Simulation summary

A two-dimensional crystal of Al1 In1 Se1 Te1 was studied in MACE-MPA-0+D3(BJ) (machine-learned potential), where its mixing energy relative to isostructural In₂TeSe and Al₂TeSe sheets equals 0.500 meV/atom.
A two-dimensional crystal of Al5 In1 Se3 Te3 was studied in r2SCAN, where its mixing energy relative to isostructural In₂TeSe and Al₂TeSe sheets equals 6.663 meV/atom.